Calculated properties

- ZrIr2Zn (space group Fm-3m), (110) surface, 6.6 Å film: r2SCAN-L (remark: doubtful: it includes the strain energy of another functional's geometry) surface energy 1.90 J/m^2
- orthorhombic SnAu (001) surface (space group Pnma, #62), slab thickness = 11.1 Å: HSE06 hybrid DFT (remark: doubtful: it includes the strain energy of another functional's geometry) surface energy 0.61 J/m^2
- HfTa2Ge2 (space group P4/mbm), (100) surface, 6.9 Å film: PET-MAD-S 1.6 (machine-learned potential) surface energy 2.34 J/m^2
- rhombohedral Ba2NF (10-10) surface (space group R-3m, #166), slab thickness = 3.4 Å: DFT (PBEsol) surface energy 0.60 J/m^2
- KNaMoO2F4 (space group P4/nmm), (100) surface, 6.0 Å film: HISS (remark: doubtful: it includes the strain energy of another functional's geometry) surface energy 0.15 J/m^2
- cubic FeMn2As (110) surface (space group F-43m, #216), slab thickness = 6.0 Å: r2SCAN meta-GGA (remark: doubtful: it includes the strain energy of another functional's geometry) surface energy 1.54 J/m^2
- tetragonal Al4Ca (100) surface (space group I4/mmm, #139), slab thickness = 8.6 Å: PBEsol+D4 surface energy 1.04 J/m^2
- Ta2Mo (space group I4/mmm), (110) surface, 4.5 Å film: DFT-LDA (remark: doubtful: it includes the strain energy of another functional's geometry) surface energy 3.13 J/m^2
- K2NiF4-type calcium orthosilicate (100) surface, slab thickness = 8.9 Å: DFT-LDA (remark: doubtful: it includes the strain energy of another functional's geometry) surface energy 1.62 J/m^2
- monoclinic HgAuS (001) surface (space group C2/m, #12), slab thickness = 12.9 Å: DFT (PBEsol) surface energy 0.64 J/m^2
- trigonal In2AuPd (10-10) surface (space group P-3m1, #164), slab thickness = 7.3 Å: r2SCAN meta-GGA surface energy 0.75 J/m^2
- tetragonal In2Ca4O (001) surface (space group I41/amd, #141), slab thickness = 6.8 Å: DFT (PBEsol) surface energy 0.75 J/m^2
- orthorhombic PtCoLa2Ge4 (010) surface (space group Amm2, #38), slab thickness = 6.4 Å: HSE06 hybrid DFT (remark: doubtful: it includes the strain energy of another functional's geometry) surface energy 1.41 J/m^2
- orthorhombic Al2In3N2P3 (100) surface (space group Imm2, #44), slab thickness = 5.6 Å: r2SCAN meta-GGA surface energy 0.99 J/m^2
- monoclinic SnPbSSe (010) surface (space group Cm, #8), slab thickness = 18.8 Å: HSE06 hybrid DFT surface energy 0.20 J/m^2
- orthorhombic InNiMg (100) surface (space group Pnma, #62), slab thickness = 4.3 Å: HSE06 hybrid DFT (remark: doubtful: it includes the strain energy of another functional's geometry) surface energy 1.03 J/m^2
- monoclinic Sc5SeS5 (100) surface (space group C2/m, #12), slab thickness = 10.9 Å: DFT-LDA (remark: doubtful: it includes the strain energy of another functional's geometry) surface energy 1.78 J/m^2
- rhombohedral Sn4AuNi2 (11-20) surface (space group R-3m, #166), slab thickness = 4.2 Å: BEEF-vdW (remark: doubtful: it includes the strain energy of another functional's geometry) surface energy 0.72 J/m^2
- TlCuBiCl6 (space group C2), (100) surface, 10.4 Å film: DFT-LDA (remark: doubtful: it includes the strain energy of another functional's geometry) surface energy 0.28 J/m^2
- SrZn2P2 (space group P-3m1), (11-20) surface, 6.1 Å film: DFT (PBEsol) surface energy 0.80 J/m^2
- NbW3Mo6 (space group P21/m), (010) surface, 4.4 Å film: r2SCAN meta-GGA surface energy 3.04 J/m^2
- tetragonal Ni4ScMg3 (110) surface (space group P4/mmm, #123), slab thickness = 6.5 Å: BLYP (remark: doubtful: it includes the strain energy of another functional's geometry) surface energy 1.14 J/m^2
- rhombohedral Hf6NO (10-10) surface (space group R-3, #148), slab thickness = 8.0 Å: DFT (PBEsol) surface energy 2.32 J/m^2
- Pb5Se2Te3 (space group Immm), (100) surface, 4.4 Å film: r2SCAN+rVV10 (remark: doubtful: the cells may differ in a second way, such as a distortion that only some of them made, so their differences needn't come from the stated change) surface energy 0.34 J/m^2